CuGaCr4S8 (F-43m, No. 216) by r²SCAN and HSE06 → stiffness coefficient c11 151 GPa, stiffness coefficient c12 70.3 GPa, stiffness coefficient c44 53.9 GPa